Q: What does a photovoltaic cell's simulation (drift-diffusion, with HSE06's gap and AMSET on r²SCAN's bands) give for Cd2BeO3 (space group Cmc21)?
A: The cell efficiency under the lamp is 5.4 %, the fill factor under the lamp is 80 %, the short-circuit current per watt under the lamp is 61 mA/W and the open-circuit voltage under the lamp is 1.12 V.

Task: estimate the a photovoltaic cell's simulation (drift-diffusion, with HSE06's gap and AMSET on r²SCAN's bands) result for ordered GaAs0.6P0.4 (space group C2).
Answer: cell efficiency under the lamp 31.8 %, fill factor under the lamp 79 %, short-circuit current per watt under the lamp 463 mA/W and open-circuit voltage under the lamp 0.87 V

Task: estimate the a photovoltaic cell's simulation (drift-diffusion, with HSE06's gap and AMSET on r²SCAN's bands) result for InAl3As4 (space group P-43m).
Answer: cell efficiency under the lamp 15.4 %, fill factor under the lamp 81 %, short-circuit current per watt under the lamp 179 mA/W and open-circuit voltage under the lamp 1.05 V

Task: estimate the a photovoltaic cell's simulation (drift-diffusion, with HSE06's gap and AMSET on r²SCAN's bands) result for Ga7Al4As11 (space group P3m1).
Answer: cell efficiency under the lamp 23.3 %, fill factor under the lamp 75 %, short-circuit current per watt under the lamp 474 mA/W and open-circuit voltage under the lamp 0.66 V

Task: estimate the a photovoltaic cell's simulation (drift-diffusion, with HSE06's gap and AMSET on r²SCAN's bands) result for MgCd2ZnTe4 (space group I-4) (light: lamp, lifetime: 1, gap: HSE06, bands: semilocal).
Answer: cell efficiency under the lamp 28.1 %, open-circuit voltage under the lamp 0.91 V, short-circuit current per watt under the lamp 389 mA/W and fill factor under the lamp 79 %

Q: What does a photovoltaic cell's simulation (drift-diffusion, with HSE06's gap and AMSET on r²SCAN's bands) give for ordered Cd0.2Zn0.8Te (space group I-4)?
A: The cell efficiency under the lamp is 30.1 %, the fill factor under the lamp is 80 %, the short-circuit current per watt under the lamp is 416 mA/W and the open-circuit voltage under the lamp is 0.91 V.

Q: What does a photovoltaic cell's simulation (drift-diffusion, with HSE06's gap and AMSET on r²SCAN's bands) give for LaTaN2S (space group P4mm) (light: lamp, lifetime: 1, gap: HSE06, bands: semilocal)?
A: The cell efficiency under the lamp is 7.7 %, the open-circuit voltage under the lamp is 0.50 V, the short-circuit current per watt under the lamp is 242 mA/W and the fill factor under the lamp is 63 %.

Task: estimate the a photovoltaic cell's simulation (drift-diffusion, with HSE06's gap and AMSET on r²SCAN's bands) result for wurtzite-stannite Cu2CdGeS4 (light: lamp, lifetime: 1, gap: HSE06, bands: semilocal).
Answer: cell efficiency under the lamp 27.3 %, open-circuit voltage under the lamp 0.76 V, short-circuit current per watt under the lamp 469 mA/W and fill factor under the lamp 77 %

Task: estimate the a photovoltaic cell's simulation (drift-diffusion, with HSE06's gap and AMSET on r²SCAN's bands) result for Cu2CdGeSe2S2 (space group C2).
Answer: cell efficiency under the lamp 11.1 %, fill factor under the lamp 65 %, short-circuit current per watt under the lamp 455 mA/W and open-circuit voltage under the lamp 0.38 V

Q: What does a photovoltaic cell's simulation (drift-diffusion from r²SCAN+rVV10 and HSE06, with an input set by hand) give for Zn3TeSe2 (space group I-4m2) (light: lamp, lifetime: 1, gap: HSE06, bands: semilocal, shift: -0.15) (remark: with an input set by hand)?
A: The cell efficiency under the lamp is 30.6 %, the open-circuit voltage under the lamp is 0.89 V, the short-circuit current per watt under the lamp is 434 mA/W and the fill factor under the lamp is 79 %.

Task: estimate the a photovoltaic cell's simulation (drift-diffusion, with HSE06's gap and AMSET on r²SCAN's bands) result for Li2Pb2S3 (space group C2/m).
Answer: cell efficiency under the lamp 3.8 %, fill factor under the lamp 54 %, short-circuit current per watt under the lamp 292 mA/W and open-circuit voltage under the lamp 0.24 V

Task: estimate the a photovoltaic cell's simulation (drift-diffusion, with HSE06's gap and AMSET on r²SCAN's bands) result for Cd3BeTe4 (space group Cmc21).
Answer: cell efficiency under the lamp 28.7 %, fill factor under the lamp 78 %, short-circuit current per watt under the lamp 419 mA/W and open-circuit voltage under the lamp 0.87 V

Task: estimate the a photovoltaic cell's simulation (drift-diffusion, with HSE06's gap and AMSET on r²SCAN's bands) result for In12P10S3 (space group Cmc21).
Answer: cell efficiency under the lamp 27.4 %, fill factor under the lamp 77 %, short-circuit current per watt under the lamp 471 mA/W and open-circuit voltage under the lamp 0.76 V

Task: estimate the a photovoltaic cell's simulation (drift-diffusion, with HSE06's gap and AMSET on r²SCAN's bands) result for CdZnSe2 (space group I-42d) (light: lamp, lifetime: 1, gap: HSE06, bands: semilocal).
Answer: cell efficiency under the lamp 30.9 %, open-circuit voltage under the lamp 0.86 V, short-circuit current per watt under the lamp 460 mA/W and fill factor under the lamp 78 %